Be$_{2}$BO$_{3}$H (R$\bar{3}$c) / WC / calculated minimum direct band gap 6.520 eV
NaCl3 (R-3m), +0.5% uniaxial strain along [1-100] / vdW-DF-cx / calculated minimum direct band gap 2.122 eV
CH$_{7}$N$_{7}$O$_{4}$ (Pc), +1.2% biaxial strain parallel to (001) / HLE16 / calculated minimum direct band gap 2.449 eV
ZnSc$_{2}$SnN$_{4}$ (Pm) / HSEsol / calculated minimum direct band gap 1.990 eV